When ordered MgLaCuSi₁.₅Ge₀.₅ in C2 is calculated with DFT-r2SCAN, the mass density is 5.245 g/cm3, the mean nearest-neighbour distance is 2.633 Å, the cell length a is 6.022 Å, the b lattice parameter is 10.67 Å, the c lattice constant is 6.015 Å and the β (conventional cell) is 90.51 deg.
We ran HISS on TaNb₂N₅ in Cmc2₁ and found that its theoretical bandgap is 2.43 eV.
When ordered Mg₀.₂₅Zn₀.₇₅O in P4̄m2 ((001) in-plane biaxial strain of +3%, no out-of-plane cell relaxation) is calculated with DFT-r2SCAN, the strain energy Es is 18.34 meV per atom and the half-trace of the in-plane stress tensor (compression negative) is 7.926 GPa.
When InGa₂AsP₂ in I4̄m2 is calculated with MS-B86bl, the E_f is -0.30 eV/atom.
We ran DFT-HSE06 on ordered In₀.₄Al₀.₆Sb in I4̄m2 (under 1 GPa pressure) (remark: without LO-TO splitting) and found that its top zone-centre optical mode is 335 cm^-1.
When Ti₂WNi in Fm3̄m is calculated with DFT (LDA), the atomic volume is 13.8 Å³/atom.
When SnGeSi₄ in I4̄m2 ([110]–[001] shear strain: +1.2%) is calculated with WC, the strain energy Es is 0.618 meV per atom and the τ is 0.715 GPa.
When ordered Rb₀.₅Na₀.₅ZnAs in P3̄m1 is calculated with GAM, the Hill shear modulus is 18.35 GPa, the VRH Young's modulus is 44.59 GPa, the elastic stiffness coefficient c11 is 86.23 GPa, the elastic stiffness coefficient c12 is 22.67 GPa and the elastic stiffness coefficient c13 is 6.65 GPa.